According to rVV10, Hf2VTiS8 (space group P-3m1) has an E_form of -1.41 eV per atom.
At the MS-PBEl level, BiAuPd5 (space group P4/mmm) shows an E_form of -0.13 eV per atom.
According to DFT (r2SCAN), Mg2AgF5 (space group Cmcm) has an E_form of -3.12 eV per atom.
At the OFR2 level, In2ZnCuY (space group I4mm) (remark: doubtful: it includes the strain energy of another functional's geometry) shows an E_form of -0.35 eV per atom.
According to hybrid DFT (HSE06), CaBaSeTe (space group R3m) has an E_form of -2.05 eV per atom.
At the hybrid DFT (HSE06) level, Co2TiSi2 (space group I4/mmm) (remark: doubtful: it includes the strain energy of another functional's geometry) shows an E_form of -0.46 eV per atom.
According to optPBE-vdW, HfCdO3 (space group I4/mcm) has an E_form of -2.67 eV per atom.
According to hybrid DFT (HSE06), BeAg2GeO4 (space group I-4) has an E_form of -1.37 eV per atom.
According to PET-OMAD-S (machine-learned potential), NaIn2LaP2 (space group P-3m1) has an E_form of -0.36 eV per atom.
According to DFT (r2SCAN), Ni2Cu2TiLa (space group P-3m1) has an E_form of -0.19 eV per atom.
At the PET-MAD-S 1.6 (machine-learned potential) level, Sn4Pb6Se4TeS5 (space group Pm) shows an E_form of -0.56 eV per atom.
At the hybrid DFT (HSE06) level, SnIr6Hf (space group P4/mmm) (remark: doubtful: it includes the strain energy of another functional's geometry) shows an E_form of -0.57 eV per atom.
At the PET-OMAD-S (machine-learned potential) level, Ta4GaB (space group P4/mcc) shows an E_form of -0.46 eV per atom.
At the DFT (PBEsol) level, SnFe2Mn (space group P4/mmm) (remark: doubtful) shows an E_form of 0.09 eV per atom.
At the hybrid DFT (HSE06) level, CuV4Te8 (space group F-43m) shows an E_form of -0.56 eV per atom.
At the MACE-MPA-0 (machine-learned potential) level, Fe4B3 (space group C2/c) shows an E_form of -0.32 eV per atom.
According to DFT (r2SCAN), ZnGaMn4 (space group Cmmm) (remark: doubtful: a missing or small moment may come from starting with too little spin, or none) has an E_form of 0.26 eV per atom.
At the DFT (PBEsol) level, NiCoTi2Si2 (space group R3m) shows an E_form of -0.43 eV per atom.
At the vdW-DF-cx level, LaLi3As2 (space group P-3m1) (remark: doubtful: it includes the strain energy of another functional's geometry) shows an E_form of -1.03 eV per atom.
At the DFT (LDA) level, AuCuTl2I6 (space group I4/mmm) (remark: doubtful: it includes the strain energy of another functional's geometry) shows an E_form of -0.46 eV per atom.
According to rVV10, C7H5P (space group Pc) has an E_form of 0.15 eV per atom.
At the hybrid DFT (HSE06) level, Ga2CuTe4 (space group Ama2) (remark: doubtful: it includes the strain energy of another functional's geometry) shows an E_form of -0.31 eV per atom.
At the DFT (r2SCAN) level, C10H12Cl2CuN4O2 (space group P-1) (remark: doubtful: it includes the strain energy of another functional's geometry) shows an E_form of -0.23 eV per atom.
At the RPA@r²SCAN level, AlAgNiTi (space group F-43m) shows an E_form of -0.15 eV per atom.
At the BLYP level, Ag2YSi2 (space group I4/mmm) shows an E_form of -0.27 eV per atom.
At the SevenNet-l3i5 (machine-learned potential) level, HfLa2SrO6 (space group R-3) shows an E_form of -3.34 eV per atom.
At the DFT (PBEsol) level, Cu2NaKS2 (space group Cm) (Cm site ordering, fraction of unlike pairs = 64%) (remark: doubtful: it relaxed to a cell whose proportions differ from the given one's by over 8%) shows an E_form of -0.68 eV per atom.
According to DFT (r2SCAN), GaAlPd5Ca (space group Cmcm) has an E_form of -0.75 eV per atom.
According to RPA@r²SCAN, Li2IrHg (space group I4/mmm) has an E_form of -0.09 eV per atom.
According to RPA@r²SCAN, Al6N5P (space group R3) has an E_form of -1.30 eV per atom.
According to MS2, Al4NP2As (space group P3m1) (remark: doubtful: it includes the strain energy of another functional's geometry) has an E_form of -0.63 eV per atom.
According to hybrid DFT (HSE06), AgCuB2Se4 (space group I-4) has an E_form of -0.18 eV per atom.